Calculated properties

We ran r2SCAN meta-GGA on YTaRu4Sn2 [I41/amd] (temperature: 300) (remark: without scattering by electrons) and found that its lattice thermal conductivity in its best direction at 300 K by the Boltzmann equation in r2SCAN is 9.38 W/(m K), its mean lattice thermal conductivity with one isotope of each element at 300 K by the Boltzmann equation in r2SCAN is 9.94 W/(m K), its lattice thermal conductivity along a at 300 K by the Boltzmann equation in r2SCAN is 9.38 W/(m K), its lattice thermal conductivity along b at 300 K by the Boltzmann equation in r2SCAN is 9.38 W/(m K) and its lattice thermal conductivity along c at 300 K by the Boltzmann equation in r2SCAN is 8.71 W/(m K).